Simulation summary

[RPBE ΔSCF on r²SCAN+rVV10 geometries] O(2×2)/Ru(0001) surface with hcp-site O at 1/4 ML coverage, surface Ru atom (bonded to H, O and 9 Ru; 1.1 Å below the adsorbate-free surface's top heavy atom; one of 2 alike) beside reacted SiH2Cl2 (split into ClHSi (on O and Ru), H (on Ru) and Cl (on Ru)), adsorbed at an areal density of 0.99/nm² (remark: its lab check passed, but had no case like this; other products may be lower): core-level Ru 3d5/2 binding energy (from the Fermi level, calibrated to one measured line) = 280.00 eV, core-level Ru 3d5/2 binding-energy shift (relative to the substrate's own line) = 0.01 eV